First-principles data

ordered GaP0.4As0.4Sb0.2 [No. 160]
functional: r2SCAN+SOC
computed VBM–CBM gap: 0.0 eV